First-principles data

Formula	Space group	Case	Functional	Remark	Result
Pt₂ZnAg intermetallic	P4/mmm	-	DFT (PBEsol)	-	DOS within ~0.2 eV of EF 0.506 states/eV per atom; Hill-averaged shear modulus GH 61.62 GPa; E_Hill 167.4 GPa; elastic stiffness coefficient c11 251.4 GPa; elastic stiffness coefficient c12 172.6 GPa; elastic stiffness coefficient c13 172.2 GPa
NiAs-type ScTe	P63/mmc	+1% biaxial strain in the (0001) plane	DFT-LDA	-	DOS within ~0.2 eV of EF 0.775 states/eV per atom
hcp Fe	P6₃/mmc	uniaxial strain ε = -1.5% along [112̄0]	DFT (r2SCAN)	doubtful	DOS within ~0.2 eV of EF 1.194 states/eV per atom; mean Fermi speed 3.752 10⁵ m/s
ordered Hf₀.₅Ti₀.₅Ge	R3̄m	-	DFT (PBEsol)	-	DOS within ~0.2 eV of EF 0.275 states/eV per atom; mean Fermi speed 3.978 10⁵ m/s
VReSTe₃	P3m1	-	r²SCAN+D3(BJ)	-	DOS within ~0.2 eV of EF 0.986 states/eV per atom
MnFePt₆ intermetallic	P4/mmm	-	revPBE	-	DOS within ~0.2 eV of EF 0.802 states/eV per atom; spin polarization P close to the Fermi level 4.57 %; largest local spin magnetic moment μ_spin 3.812 μB
vanadium molybdenum nitride VMoN₂	P3̄m1	-	rSCAN	-	DOS within ~0.2 eV of EF 0.479 states/eV per atom; mean Fermi speed 4.909 10⁵ m/s
tin lead silicide Sn₂PbSi	R3m	uniaxial strain ε = -1% along [0001]	DFT (PBEsol)	-	DOS within ~0.2 eV of EF 0.124 states/eV per atom; E_strained − E_unstrained 0.754 meV atom⁻¹; σ_uniaxial (tensile > 0) -0.716 GPa
W₂TaGeSi₅	Cm	-	DFT (r2SCAN)	-	DOS within ~0.2 eV of EF 0.241 states/eV per atom
Cu	Fm-3m	-	PW91	-	DOS within ~0.2 eV of EF 0.296 states/eV per atom; mean Fermi speed 10.98 10⁵ m/s
CoAu₃AgCd₃ intermetallic	P4mm	uniaxial strain ε = -1.6% along [001]	DFT (PBEsol)	-	DOS within ~0.2 eV of EF 0.561 states/eV per atom; spin polarization P close to the Fermi level -49.27 %; largest local spin magnetic moment μ_spin 1.528 μB
WSSe	P2/m	-	rev-vdW-DF2	-	DOS within ~0.2 eV of EF 0.399 states/eV per atom
fluorite-type Al₂Cu	-	ε_biax = -3% in the (001) plane	DFT (PBEsol)	-	DOS within ~0.2 eV of EF 0.276 states/eV per atom; mean Fermi speed 11.02 10⁵ m/s; E_strained − E_unstrained 17.74 meV atom⁻¹
ZrTa2Si2Ge	Cmmm	at 15 GPa	DFT (r2SCAN)	-	DOS within ~0.2 eV of EF 0.401 states/eV per atom
MnCoNi2	Pmmm	-0.75% uniaxial strain along [010]	BLYP	-	DOS within ~0.2 eV of EF 0.927 states/eV per atom; mean Fermi speed 2.661 10⁵ m/s; spin polarization P close to the Fermi level -26.04 %; largest local spin magnetic moment μ_spin 3.214 μB
palladium nickel telluride PdNiTe₄	P2/m	ε_biax = +3% in the (001) plane	vdW-DF-C09	-	DOS within ~0.2 eV of EF 0.527 states/eV per atom; E_strained − E_unstrained 13.91 meV atom⁻¹; direction-averaged in-plane stress σip (positive for tension) 2.852 GPa
strontium niobium titanium oxide Sr₂NbTiO₆	P4/mmm	-	revTPSS	-	DOS within ~0.2 eV of EF 0.201 states/eV per atom
InGa₂PBi₂	I4̄m2	ε_biax = -1.5% in the (001) plane	DFT (PBEsol)	doubtful: the average over energy may be far from the value at the Fermi level itself, and can even change the other way	DOS within ~0.2 eV of EF 0.170 states/eV per atom
Ir₄Mn₃Al intermetallic	Im3̄m	-	optB88-vdW	-	DOS within ~0.2 eV of EF 0.684 states/eV per atom; spin polarization P close to the Fermi level 90.21 %; largest local spin magnetic moment μ_spin 3.364 μB
La₂Al₃Sn intermetallic	Pmm2	-	DFT (PBEsol)	-	DOS within ~0.2 eV of EF 0.431 states/eV per atom
CuTlO2	R-3m	on the lattice of NaTlO2	DFT (PBE)	-	DOS within ~0.2 eV of EF 0.760 states/eV per atom; mean Fermi speed 2.607 10⁵ m/s
WNi₂Al intermetallic	Fm3̄m	-	revPBE	-	DOS within ~0.2 eV of EF 0.668 states/eV per atom; mean Fermi speed 3.826 10⁵ m/s
SnGe9	Imm2	-	GFN1-xTB (tight binding)	-	DOS within ~0.2 eV of EF 0.027 states/eV per atom; Hill-averaged shear modulus GH 31.50 GPa; E_Hill 82.04 GPa; Poisson's ratio (Voigt–Reuss–Hill average) 0.302; empirically estimated Vickers hardness 4.756 GPa; polycrystalline longitudinal sound velocity 4.654 km/s
copper lead tin telluride Cu₂PbSnTe₄	I4̄	+2.4% (100) biaxial strain, out-of-plane dimension fixed	DFT (PBEsol)	-	DOS within ~0.2 eV of EF 0.488 states/eV per atom; E_strained − E_unstrained 9.578 meV atom⁻¹; direction-averaged in-plane stress σip (positive for tension) 1.982 GPa